Simulation summary

1. transition state 2 of the SiF<sub>3</sub>-N(CH<sub>3</sub>)SiH<sub>3</sub> + OH⁻ reaction in aqueous solution (Si–N scission, cluster model of SiCN), 3 further explicit waters, etchant at 1 mol/L, associative path; at this point: H transfer: B3LYP-D4/C-PCM length of the Si–N bond to the leaving group 1.898 Å, imaginary frequency magnitude 996 cm-1
2. gas-phase reaction MoCp2 + B(OH)(OSiH3)2 → MoH(OB(OSiH3)2)Cp2, second reactant: a molecular model of boron's hydroxyl; surface modeled: silica: PW6B95-D3(BJ)//ωB97X-D3(BJ) (remark: not checked against measurements) ΔH<sub>r</sub>(T = 298 K) -111.2 kJ mol⁻¹
3. alpha-quartz SiO2 (space group P3221), C on O's site next to interstitial Li, net spin 1 μB at charge 0 and 0 μB at charge -1: r²SCAN (remark: such values missed their lab check) relaxation energy in charge state 0, from the equilibrium geometry of charge state -1 1.16 eV, Huang–Rhys S of the final charge state 0 after a vertical transition at the geometry of charge state -1 22, ħω_eff, charge state q = 0, along the 0/-1 configuration coordinate 43 meV, relaxation energy in charge state -1, from the equilibrium geometry of charge state 0 1.20 eV, Huang–Rhys S of the final charge state -1 after a vertical transition at the geometry of charge state 0 21, ħω_eff, charge state q = -1, along the 0/-1 configuration coordinate 47 meV
4. boron-doped R3m InGaZnO<sub>4</sub> with a dopant concentration of 1.4×10²¹ cm⁻³ (11.1% of the zinc sites), periodically doped crystal, Ga and Zn segregated by layer, neutral dopants in a C<sub>s</sub> configuration, cell held at the pristine r2SCAN size and shape, no spin-orbit interaction: LAK on r2SCAN geometries (remark: the same calculation in HSE06 missed its lab check; another form is close in energy, and other methods may prefer it) calculated shift in bandgap energy from the undoped to the doped crystal (host-like band edges) 0.013 eV
5. hydrogenated amorphous silicon-carbon alloy (a-SiC:H) with 42 at.% H (model composition Si<sub>40</sub>C<sub>44</sub>H<sub>60</sub>), reaction Si-Si + CH3OH → Si-OCH3 + H-Si of one molecule with one Si-Si bond, one 2.39 Å Si–Si bond picked for a low transition state, attacked Si bonded to 2 C and 2 Si, leaving Si bonded to 1 H, 2 C and 1 Si at 98°, 116° and 116° to the bond: PBE0-D3(BJ) on r2SCAN+rVV10 geometries (remark: the same calculation in r2SCAN+rVV10 missed its lab check on reaction energies; the glass is a bond-switching model) energy change on reaction, starting from the free gas and the gas-free glass (negative when favoured) -0.26 eV
6. beta-gallia (space group #12), W<sub>Ga</sub>, charge 0, spin 3/2, on the Ga site with 6 O at a mean 2.00 Å, about Cs symmetry, nucleus: Ga with 6 O at 1.93 to 2.09 Å, 3.13 Å from the atom with the most spin, mean of 2 alike: HSE ⁶⁹Ga quadrupole coupling constant 12.3 MHz, asymmetry parameter η 0.23, Voronoi atomic spin population ρ 0.009 electrons, local s-channel spin population (PAW-sphere projection) 0.008 electrons, N<sub>p</sub>↑ − N<sub>p</sub>↓ in the atom's PAW sphere 0.001 electrons, d-projected spin magnetization within the atom's PAW sphere 0.001 electrons
7. Si DB backed by three Si atoms near the Si(001)/HfO<sub>2</sub> interface, 0.6 Å into the Si from interface 1, the upper (001) face of Si against HfO2, total charge 0, reaction: Si• + HCl → Si-Cl + H: RPBE (remark: one path at one site in one model; the bonds that change differ from those named; the released atom ends up bonded, not free; more than one step, with one saddle converged; no saddle lies above both ends; not checked against measurements) ΔE‡ (forward) 0.00 eV, E<sub>a</sub>,rev 1.21 eV
8. Ga_Si near the interface of the Si<sub>3</sub>N<sub>4</sub>-capped polar faces of Al<sub>0.25</sub>Ga<sub>0.75</sub>N, d = 4.0 Å into a-Si<sub>3</sub>N<sub>4</sub> from the metal-polar (0001) Al<sub>0.25</sub>Ga<sub>0.75</sub>N interface (#1), 4 N nearest neighbours: r²SCAN (remark: one site in one model; one charge is only metastable; the glass itself may hold the carrier; its rebonding leaves an atom further out short of a bond; involves a charge at which the stack's own anions bond to each other; the same calculation in HSE06 missed its lab check) ε(+1/-1) − E<sub>VBM</sub>, Al<sub>0.25</sub>Ga<sub>0.75</sub>N 0.38 eV
9. Co(iPr-dad)2 adsorbed on Co/Si-terminated CoSi2(110), iPr-dad: 1,4-diisopropyl-1,4-diazabutadiene: rev-vdW-DF2 d<sub>min</sub>(C–Co), adsorbate C to surface Co 2.28 Å, longest C-C bond length in the adsorbate 1.53 Å, longest cobalt-nitrogen bond length in the adsorbate 1.92 Å, longest carbon-nitrogen bond length in the adsorbate 1.48 Å
10. clean InP(110), etch step *InCl2 + Cl2(g) → *InCl2-Cl + Cl (on 1 P), where Cl is shared with In (Cl2 splitting its Cl-Cl bond; once the site has reacted with 2 Cl2), 1.47 nm² slab cell: rev-vdW-DF2//r2SCAN+rVV10 (remark: not checked against measurements; a barrierless path may exist; a higher saddle may lie on the way; a lower path may exist; the reference surface relaxed to a lower form; the saddle covers only a later part of the step; the saddle covers only part of the step) reverse reaction barrier 0.15 eV
11. gallium(III) arsenide, V<sub>As</sub>–Cu<sub>Ga</sub>, charge state +1: r²SCAN (remark: such values missed their lab check, which had only other elements; one k-point can split like atoms by about 0.3 eV) Ga 2p binding-energy shift from the defect-free crystal in the initial-state approximation (average of 3 atoms 3.7 Å from the defect center) 0.91 eV, Ga 2p binding-energy shift from the defect-free crystal in the initial-state approximation (average of 6 atoms 4.1 Å from the defect center) 0.02 eV, Ga 2p binding-energy shift from the defect-free crystal in the initial-state approximation (average of 3 atoms 4.8 Å from the defect center) -0.04 eV
12. the aqueous conversion of [Ce(C6H8N3O2)(H2O)7]²⁺ (tricapped trigonal prismatic, doublet, ligand bound by 1 amine N and 1 carboxyl O, protonated at ring N) to [Ce(C6H8N3O2)(H2O)5]²⁺ (square antiprismatic, doublet, ligand bound by 1 amine N, 1 carboxyl O and 1 ring N, protonated at ring N), balanced by liquid water; ligand, in any protonation state: L-histidinate: LC-ωPBE-D3(BJ)/SMD//B3LYP-D4 with no outer waters (remark: not checked against measurements) ΔG° at 25 °C -20.5 kJ mol⁻¹
13. Cl-terminated Ge(100)-(2×1) (one Cl on each dimer atom) after adsorption of 0.8 O per nm², reaction O(g) → O(surface), 1.28 nm² slab cell: RPBE//r2SCAN+rVV10 (remark: r2SCAN+rVV10 missed its lab check on metals; a rebuilt layer, which a real surface needn't reach) mean reaction energy between zero coverage and this coverage -4.75 eV
14. amorphous 1:1:2 indium-gallium-zinc oxide, Ga atom (neighbours O at 1.81, 1.82 and 1.86 Å; nearest metal Ga at 2.85 Å; 1.98 Å from the defect) with the most spin in its sphere at an O vacancy with one H 3.4 Å away (charge 0; as H on metal; the missing O was bonded to 2 Ga and 1 Zn; the metals nearest to the vacant site are Ga at 1.3 Å, Ga at 2.0 Å, Zn at 2.6 Å, Zn at 3.1 Å and Zn at 3.4 Å): LAK on r2SCAN geometries (remark: a learned potential made the glass; this form is never the stable one in HSE06) l = 0 component of the spin population in the atom's PAW augmentation sphere 0.058 electrons, n<sub>p</sub>↑ − n<sub>p</sub>↓ within the atomic PAW sphere 0.093 electrons, d spin density integrated over the atom's PAW sphere 0.012 electrons
15. aluminum nitride, V<sub>Al</sub>–S<sub>N</sub>, charge -1, spin 1/2, about C1 symmetry, nucleus: N with 4 Al at 1.88 to 1.90 Å, 2.89 Å from the atom with the most spin, the higher in isotropic coupling's size of 2 such: HSE N<sub>p</sub>↑ − N<sub>p</sub>↓ in the atom's PAW sphere 0.028 electrons
16. the gas-phase dissociative ionization e⁻ + AsMe2(NEtMe) → AsMe2 + NEtMe⁺ (rearranged) + 2 e⁻: PBE0-D3(BJ)//ωB97X-D3(BJ) (remark: not checked against measurements) thermochemical threshold E<sub>th</sub>(0 K) 7.55 eV
17. HZO (space group #7), C<sub>O</sub>, initial O site with Hf×2, Zr×2 at ⟨d⟩ = 2.19 Å, final O site after gaining an electron with Hf×2, Zr×2 at ⟨d⟩ = 2.19 Å, spin moment 0 μB at q = +4, 1 μB at q = +3, metastable configuration for q = +3: DD-r2SCAN + one-dimensional multiphonon theory with HSE06 coupling (remark: it has rearranged away from the named sites; from an extrapolated curve; near or past the s-wave limit, so it only shows fast capture; such values missed their lab check badly, and real capture can be far faster) direct NMP electron capture cross section, 300 K, charge state +4 3.5e-13 cm²
18. O_i near the SiO<sub>2</sub>/4H-SiC interface, polar (0001) and (000-1) faces, Si-face 4H-SiC(0001)/SiO<sub>2</sub> interface 1, 0.3 Å on the 4H-SiC side, 1 C + 1 Si coordination for charge 0, 2 Si coordination for charge -2: HSE (remark: one site in one model; its rebonding leaves an atom further out short of a bond; this method missed its lab check) C-13 Fermi-contact coupling constant of the atom with the highest spin density, charge state -1 98.7 MHz
19. a-InZnO (In:Zn = 1:1), In atom (bonded to 6 O; to 5 O without the defect; 2.89 Å from the defect) at interstitial H (charge +1; as a hydroxyl; nearest metals In at 2.6 Å, In at 2.7 Å, In at 2.7 Å, In at 2.8 Å and In at 2.9 Å): LAK on r2SCAN geometries (remark: such values missed their lab check, which had only other elements; a learned potential made the glass; the sign means little, as η is near 1) C_Q(¹¹⁵In) -171 MHz
20. H-saturated 4H-SiC(0001) in which each topmost Si carries one H, recoil ejection of C from the surface, initial kinetic energy 19.69 eV on the C atom 2.10 Å beneath the highest atom (C-Si bonds to the surface: 4), velocity 25° from the outward normal at a random open azimuth, 0.98 nm² cell, 0 K, one trajectory: r2SCAN molecular dynamics displacement of C along the outward surface normal after 3.64 fs 0.57 Å, displacement of C along the outward surface normal after 7.17 fs 1.07 Å, displacement of C along the outward surface normal after 10.47 fs 1.50 Å, displacement of C along the outward surface normal after 14.91 fs 2.01 Å, displacement of C along the outward surface normal after 20.56 fs 2.55 Å, displacement of C along the outward surface normal after 26.66 fs 3.01 Å
21. aqueous Si-C bond scission in Si(OSiH<sub>3</sub>)<sub>2</sub>(OH)-CH<sub>3</sub> (low-k OSG cluster model) by 2 HF, microsolvated by 3 additional H2O, c(preassociated etchant) = 1 mol/L, associative path: LC-ωPBE-D3(BJ)/SMD//B3LYP-D4 (remark: this method missed its lab check) ΔG‡ at 25 °C (maximum rise in G from the reactants or any prior minimum) 177.4 kJ mol⁻¹, log10(k<sub>Eyring</sub>/s⁻¹) per bond at 25 °C with 1 mol/L pre-associated etchant -18.3
22. gallium(III) nitride, S<sub>N</sub>–Mg<sub>Ga</sub>, charge-state-specific ground-state geometry: DD-r2SCAN (remark: not checked against measurements) algebraically smallest eigenvalue of P<sub>ij</sub>, the elastic dipole tensor, in the 0 charge state (positive if the crystal expands) 15.5 eV, P<sub>2</sub> (q = 0), elastic dipole tensor eigenvalue with P<sub>1</sub> ≤ P<sub>2</sub> ≤ P<sub>3</sub> (positive for expansion) 19.9 eV, elastic dipole tensor, max. principal value (q = 0, > 0 for expansion) 19.9 eV
23. cubic Y2O3 (space group Ia-3), Ca on Y's site next to Ge on Y's site, charge +1, spin 1/2, on the Y site with 6 O at a mean 2.28 Å and the Y site with 6 O at a mean 2.28 Å, about C1 symmetry, nucleus: Ge with 4 O at 1.79 to 1.82 Å, part of the defect, 2.93 Å from the atom with the most spin: HSE (remark: the isotropic part lacks core polarization) isotropic hyperfine coupling A<sub>iso</sub> of the ⁷³Ge nucleus 0.98 MHz, ⁷³Ge axial hyperfine parameter b (defined by A∥ = a + 2b) 0.04 MHz
24. bare Rh(111) substrate, ordered monolayer of the phosphonic acid C4H11O3P (R-PO(OH)2 → RPO3* + H2, R = butyl): BEEF-vdW on rev-vdW-DF2 geometries (remark: not checked against measurements; a small difference, which magnifies errors) incremental reaction energy per added molecule (3.22 → 4.02 nm⁻², negative if exothermic) -0.4 eV, incremental reaction energy per added molecule (4.02 → 4.60 nm⁻², negative if exothermic) 0.5 eV